Simulation summary

## hexagonal close-packed rhenium
DFT (PBEsol) results
remark: doubtful
average vF: 5.160 10⁵ m/s

## trigonal Eu1 Ge1 N2 in P3m1, uniaxially strained by +2.4% along [1-100]
DFT (PBEsol) results
average vF: 0.945 10⁵ m/s
max. atomic spin moment ms: 6.363 μB
strain energy per atom: 1.140 meV atom⁻¹
uniaxial stress (+ tensile, − compressive): 0.935 GPa

## L12 PdCu3, using the AuCu3 cell parameters
DFT (PBE) results
remark: doubtful
average vF: 6.234 10⁵ m/s

## cubic Co1 Ti1 in Pm-3m, under 6 GPa
DFT (PBE) results
remark: doubtful
average vF: 3.173 10⁵ m/s

## hcp Co in P63/mmc, -1.6% biaxial strain in the (0001) plane
WC results
remark: doubtful
average vF: 3.597 10⁵ m/s

## cubic Mo3 Te1 in Fm-3m
PW91 results
remark: doubtful
average vF: 2.548 10⁵ m/s

## orthorhombic Au1 In1 in Cmmm, under 6 GPa
PW91 results
remark: doubtful
average vF: 13.27 10⁵ m/s

## NiSc in Pm-3m, -3% biaxial strain in the (001) plane
WC results
average vF: 5.959 10⁵ m/s

## trigonal Al2 Ni1 in P-3m1, uniaxially strained by -1.6% along [0001]
rev-vdW-DF2 results
remark: doubtful
average vF: 5.822 10⁵ m/s

## L12-ordered PtFe3
DFT (PBE) results
remark: doubtful
average vF: 3.090 10⁵ m/s

## 1T-palladium ditelluride, under 1.5 GPa
DFT (PBEsol) results
remark: doubtful
average vF: 6.483 10⁵ m/s

## tetragonal Ga1 Na1 Se1 Te1 in P4mm
DFT (PBEsol) results
average vF: 7.237 10⁵ m/s

## α-zirconium in P6_3/mmc, under 2 GPa
r2SCAN meta-GGA results
remark: doubtful
average vF: 3.814 10⁵ m/s

## rhombohedral Hg1 Se1 Sn1 Te1 in R3m
DFT-LDA results
average vF: 2.612 10⁵ m/s

## EuMnO2 in R-3m, +2% biaxial strain in the (0001) plane
r2SCAN meta-GGA results
remark: not the ground state
average vF: 1.395 10⁵ m/s
max. atomic spin moment ms: 6.454 μB

## tetragonal Al2 In1 in I4/mmm, under 12 GPa
DFT-LDA results
remark: doubtful
average vF: 11.81 10⁵ m/s